Simulation summary

Within DFT-HSE06, the (112̄0) surface plane of hexagonal ordered CaZnSi₀.₅Ge₀.₅ (space group P6̄m2, #187) (8.4 Å thick film) (remark: doubtful: it includes the strain energy of another functional's geometry) is found to have a surface energy σ of 1.10 J m⁻².
Al_Ge in monoclinic ordered Ge₀.₅Si₂Sn₀.₅C₂ (space group Cm, #8) (1 out of 5) was studied in DFT-r2SCAN, where its ΔE_sub equals 0.15 eV.
Within HISS, Vac_Si (q = 0) (4-fold site) in tetragonal Sr₂Pt₄NiSi₃ (strontium platinum nickel silicide) (space group P4̄m2, #115) (30-atom simulation cell) is found to have a mean density of states in a window of roughly ±0.4 eV centred on E_F of 0.397 states/eV per atom.
Within r2SCAN+SOC, the (0 1 0) surface plane of monoclinic HfNb₃C₂N₂ (space group Cm, #8) (7.7 Å thick film) (remark: doubtful: it includes the strain energy of another functional's geometry) is found to have a surface energy σ of 3.04 J m⁻².
Within HSE12s+SOC, the (11-20) surface of Ba2AuN (space group R-3m) (18.0 Å film) (remark: doubtful: it includes the strain energy of another functional's geometry) is found to have a surface energy σ of 0.41 J m⁻².
Within rev-vdW-DF2, the (100) surface of HfZrTa2Si2 (space group I4mm) (7.6 Å film) is found to have a workfunction of 4.38 eV.
Within DFT-HSE06, α-SrSiO3 (space group C2/c) (remark: doubtful: it includes the strain energy of another functional's geometry) is found to have a formation energy from the elements of -3.13 eV per atom. Measurements on SrSiO3 (C2/c) find a formation enthalpy of -1633.9 kJ/mol, or -3.3868 eV/atom (298 K).
tetragonal intermetallic Y₃Ni₂Zn (space group P4/mmm, #123) was studied in DFT-r2SCAN, where its cell parameter a equals 3.432 Å, its c-axis lattice parameter equals 10.30 Å, its volumetric mass density equals 6.151 g/cm3, its avg. NN distance r_NN equals 2.947 Å and its shortest interatomic contact equals 2.919 Å.
A neutral Cu vacancy (next to 10 Zn) in MgCu3Zn9 (space group P-1) (26-atom cell, from the pure elements) was studied in PET-OMat-S (machine-learned potential), where its formation energy equals 0.49 eV.
The (0 1 0) surface plane of triclinic Au₂GeBi₂ (space group P1̄, #2) (12.0 Å thick film) was studied in DFT-HSE06, where its workfunction equals 4.09 eV.
Within DFT-PBEsol, the (1 1 0) surface plane of monoclinic intermetallic Pt₄Ni₅ (space group C2/m, #12) (6.7 Å thick film) is found to have a net magnetic moment μ of 0.64 μB per atom.
The (100) surface of CaScPt2Al (space group I-4m2) (8.3 Å film) was studied in DFT-PBEsol, where its mean density of states in a window of roughly ±0.2 eV centred on E_F equals 0.612 states/eV per atom.
Within DFT-PBEsol, the (112̄0) surface plane of hexagonal Mg₂NiSi (magnesium nickel silicide) (space group P6₃/mmc, #194) (4.1 Å thick film) is found to have a surface energy σ of 1.17 J m⁻².
tetragonal intermetallic NiPdAuZn₃ (space group I4/mmm, #139) was studied in DFT-HSE06, where its mean density of states in a window of roughly ±0.4 eV centred on E_F equals 0.255 states/eV per atom, its shear modulus (VRH average) equals 55.44 GPa, its Hill Young's modulus E_H equals 146.9 GPa, its Poisson's ratio (Voigt–Reuss–Hill average) equals 0.325, its polycrystalline longitudinal elastic wave velocity v_l equals 4.397 km/s and its transverse wave speed c_T in a polycrystalline solid equals 2.238 km/s.
Within DFT-HSE06, a neutral O vacancy (next to 1 Pt and 2 Sn) in a sheet of SnPtO4 (36-atom cell) (remark: doubtful) is found to have a valence band maximum below the vacuum level of 7.83 eV.
Within r2SCAN+D3(BJ), Vac_Hf (q = 0) in trigonal Hf₃S₅Te (space group P31m, #157) (54-atom host supercell, chemical potentials taken from the elemental phases) (remark: doubtful: the cell, or its vacuum, may be too small for this result) is found to have a formation energy of 7.34 eV.
LaCoSb2 (space group P4/nmm) was studied in PBEsol+DMFT, where its largest paramagnetic-state d-shell local moment at long times equals 0.704 μB, its highest instantaneous on-site magnetic moment of the d electrons equals 1.516 μB and its quasiparticle mass renormalization equals 2.225.
Vac_La (q = 0) in tetragonal intermetallic La₂AgAu₃Sn₄ (space group P4̄m2, #115) (30-atom host supercell, chemical potentials taken from the elemental phases) was studied in r2SCAN+SOC (remark: doubtful: it includes the strain energy of another functional's geometry), where its formation energy equals 3.79 eV.
Ag_Ni (q = 0) (next to 6 Te) in trigonal Ni₂AgTe₃ (nickel silver telluride) (space group P3̄m1, #164) (36-atom simulation cell) was studied in DFT-r2SCAN, where its mean radial shift ⟨Δr⟩ of the defect's first neighbours (negative if inward) equals 0.230 Å and its greatest distance moved by any host atom equals 0.231 Å.
The (010) surface of CaPtSi (space group Pnma) (8.7 Å film) was studied in DFT-HSE06, where its mean density of states in a window of roughly ±0.2 eV centred on E_F equals 0.333 states/eV per atom.
Na substituting for Li in LiNbO2 (space group P63/mmc) (1 in 8) was studied in DFT-HSE06, where its calculated largest E_g near the Fermi energy equals 2.424 eV and its calculated gap between the highest occupied and lowest unoccupied levels equals 2.424 eV.
InAl4AsPSb3 (space group Cm) was studied in DFT-HSE06, where its formation energy from the elements equals -0.37 eV per atom.
Within DFT-r2SCAN, the (1 0 0) surface plane of tetragonal CaRh₂GeP (space group I4mm, #107) (6.0 Å thick film) is found to have a workfunction of 3.97 eV.
Within HSEsol, the (11-20) surface of HfZrCN (space group P3m1) (4.8 Å film) is found to have a calculated electronic band gap of 0.00 eV.
Within DFT-r2SCAN, the (0001) surface plane of rhombohedral intermetallic Ti₂Pt₃Zn₂ (space group R3̄m, #166) (13.2 Å thick film) is found to have a calculated electronic band gap of 0.00 eV.
Within DFT-HSE06, the (1 0 0) surface plane of Gd2S3-type Sc₂O₃ (8.4 Å thick film) is found to have a surface energy σ of 0.66 J m⁻².
Within DFT-HSE06, Sr2AgSn5 (space group I4mm) is found to have a mean density of states in a window of roughly ±0.4 eV centred on E_F of 0.349 states/eV per atom.
Within MGGAC, Al_Ni (site 3 of 3) in tetragonal VPd₄Ni₃Ge₄ (vanadium palladium nickel germanide) (space group P4̄m2, #115) (1 out of 12) (remark: doubtful) is found to have a cell spin magnetic moment of 9.649 μB.
Within SevenNet-0+D3(BJ) (machine-learned potential), Zn2AlIn3Si2N8 (space group C2) is found to have a transverse wave speed c_T in a polycrystalline solid of 3.608 km/s and a Debye temperature (elastic) of 520.7 K.
orthorhombic Cr₂NiCN (space group Cmc2₁, #36) was studied in DFT-PBEsol, where its average bond length from Ni to its 4 closest atoms equals 2.054 Å.
Within DFT-r2SCAN, the (0 0 1) surface plane of monoclinic intermetallic La₅Ir₂ (space group C2/c, #15) (10.9 Å thick film) is found to have a mean density of states in a window of roughly ±0.2 eV centred on E_F of 1.082 states/eV per atom.
Within DFT-PBEsol, monoclinic ordered Sr₃As₀.₅P₁.₅ (space group Cm, #8) is found to have a volume per atom of 30.1 Å³ per atom.